First-principles data

LaVO4 (P21/c), Ti substituting for La, 1 in 4; PBEsol+DMFT; max. long-lived d moment (PM state) 0.921 μB; largest instantaneous d-shell moment m_inst 1.626 μB